When a molecule of O2 occupying an interstice in an amorphous oxide of In and Ga in the atomic ratio 2:1 (charge 0, as a triplet O2 molecule, with O bonded to no metal, and O bonded to In at 2.62 Å) is calculated with r2SCAN (remark: a learned potential made the glass), the distance between the two bonded oxygen atoms is 1.225 Å, the largest harmonic vibrational wavenumber with only the defect atoms free to move is 1435 cm⁻¹ and the mean q_Bader of that O is -0.14 e.
When InBa (Cmcm) (r2SCAN structure, axes c < a < b) is calculated with LAK + Boltzmann transport with a constant mean free path (remark: not checked against measurements), the [ρ(B) − ρ(0)]/ρ(0) (orbital, B ⊥ J, mean of three axes, Bλ = 100 T nm) is 3.3 %, the [ρ(B) − ρ(0)]/ρ(0) (orbital, B ⊥ J, mean of three axes, Bλ = 1000 T nm) is 100 %, the longitudinal orbital magnetoresistance Δρ/ρ at Bℓ = 100 T nm, averaged over three axes is 1.2 % and the longitudinal orbital magnetoresistance Δρ/ρ at Bℓ = 1000 T nm, averaged over three axes is 17 %.
We ran RPBE on rescaled r2SCAN geometries on the Ti-C pair (Ti on Al's site and C off-centre on a vacant Ni site) in NiAl (Pm-3m) (CsCl type structure, 108-site supercell, 1.96 Å apart, on lattice sites 2.48 Å apart, sharing 3 host neighbours, C beside 1 Ni and 3 Al) (remark: not checked against measurements; the lone C has another site of nearly the same energy; may include binding to the vacancy beside C) and found that its binding energy Eb (positive values indicate an attractive interaction) is 0.832 eV.
When an unsupported (110) film with a thickness of 4.04 nm, made of W (Im-3m) (18 atomic layers, 300 K, current along [001]) is calculated with PBEsol on rescaled r2SCAN geometries (remark: not checked against measurements), the ballistic conductance per unit width at E − EF = -0.2 eV is 50.4 G₀/nm, the ballistic conductance per unit width at E − EF = -0.1 eV is 50.4 G₀/nm, the ballistic conductance per unit width at E − EF = +0.1 eV is 57.4 G₀/nm and the ballistic conductance per unit width at E − EF = +0.2 eV is 61.7 G₀/nm.
We ran DD-PBE0 on HSE06 geometries on a F_O-Vac_O pair in ZrHfO4 (Pc) (polar orthorhombic phase, Hf and Zr in alternate (001) planes, charge 0, spin 1/2, on the O site with 2 Hf and 1 Zr at a mean 2.11 Å and the O site with 2 Hf and 2 Zr at a mean 2.19 Å, about C1 symmetry, nucleus: Hf with 5 O at 2.09 to 2.22 Å and 1 F at 2.19 Å, 3.21 Å from the atom with the most spin) (remark: hardly checked against measurements for such a metal; the orbital term is left out, and may be large; the isotropic part lacks core polarization) and found that its ¹⁷⁷Hf Fermi contact hyperfine interaction is -20.0 MHz and its b(¹⁷⁷Hf) in A∥ = a + 2b is 5.54 MHz.
When a Hf atom (in C2H7HfNO; bonded to O and N, and to 3 O of the surface) of the adsorbed product of the step (O)2Hf(NMe2)2* + H2O → (O)2Hf(NMe2)(OH)* + HNMe2 (earlier: Hf(NMe2)4 binds at O-H and loses NMe2 as HNMe2, then the grafted group loses NMe2 as HNMe2 to another O-H) on hydroxylated (-111) surface of monoclinic HfO2 with 2.3 terminal and 2.3 bridging OH groups per nm² (coverage 0.76 per nm²) is calculated with PBEsol ΔSCF on r2SCAN+rVV10 geometries (remark: its lab check passed, but had no case like this; its calibration, in a metal, may not carry over; the product may have lower forms; less sure for a transition metal in a compound), the Hf 4f7/2 XPS peak position on a binding-energy scale zeroed at the adsorbate-free surface's vacuum level and calibrated with one measured line is 20.63 eV.
We ran HSE06 on r2SCAN geometries on a Zn atom (bonded to 4 O; 3.54 Å from the defect) at an O vacancy holding one H (charge -1; as H on metal; the missing O was bonded to 1 In, 1 Ga and 2 Zn; nearest metals Zn at 2.0 Å, Ga at 2.0 Å, In at 2.1 Å, Zn at 2.3 Å and Zn at 3.4 Å) in amorphous oxide with a metal composition of In:Ga:Zn = 1:1:2 (remark: such values missed their lab check; a learned potential made the glass; it may ionize in a larger cell; metals trap two of the electrons, and in HSE06 such forms are almost never as stable as charge +1) and found that its C_Q(⁶⁷Zn) is 26.2 MHz.
We ran r2SCAN on a Ga atom (bonded to 4 O; 2.95 Å from the defect) at interstitial H (charge -1; as a hydroxyl; nearest metals Zn at 2.5 Å, Ga at 2.9 Å, In at 2.9 Å, Ga at 2.9 Å and In at 3.0 Å) in amorphous oxide with a metal composition of In:Ga:Zn = 3:1:2 (remark: such values missed their lab check; a learned potential made the glass; it may ionize in a larger cell; metals trap two of the electrons, and in HSE06 such forms are almost never as stable as charge +1) and found that its quadrupole interaction constant C_Q of the ⁷¹Ga nucleus is 11.7 MHz and its EFG asymmetry parameter η is 0.38.